Simulation summary

HSE06+D3(BJ) run on ZrHfSe4 [P2/m] finished: energy of mixing from ZrSe2 and HfSe2 in the R-3m structure = 0.636 meV/atom